Simulation summary

| formula | symmetry | case | method | remark | result |
|---|---|---|---|---|---|
| cubic BAs | F-43m | As on B's site, net spin 1 μB at charge +1 and 0 μB at charge 0 | HISS | from an extrapolated curve; such barriers missed their lab check, and real ones can be far lower | E<sub>b</sub>,n (classical, CC diagram, q = +1 before capture) 1.56 eV |
| hexagonal lanthanum(III) oxide | No. 164 | C<sub>La</sub>, net spin moment: 1 μB for charge +2, 0 μB for charge +1 | HISS | the same atoms are lower as another defect; the host also self-traps holes; such barriers missed their lab check, and real ones can be far lower | classical hole capture barrier at charge +1 from the configuration coordinate diagram 0.01 eV; non-radiative hole-capture barrier by Marcus theory, starting from charge state +1 0.01 eV |
| 3C-SiC | F-43m | Co on Si's site, net spin 3 μB at charge 0 and 4 μB at charge -1, in a metastable form at charge 0 | HISS | the spin is unsure; from an extrapolated curve; such barriers missed their lab check, and real ones can be far lower | classical hole capture barrier at charge -1 from the configuration coordinate diagram 0.63 eV |
| monoclinic hafnium dioxide | - | Al<sub>Hf</sub>-Al<sub>Hf</sub>, N↑ − N↓ equivalent to 0 μB at q = 0 and 1 μB at q = -1, higher-lying local minimum at q = -1 | DD-r2SCAN | a lower electronic state was found; one charge is never the lowest (negative U); the host also self-traps holes; such barriers missed their lab check, and real ones can be far lower | classical hole capture barrier at charge -1 from the configuration coordinate diagram 0.13 eV |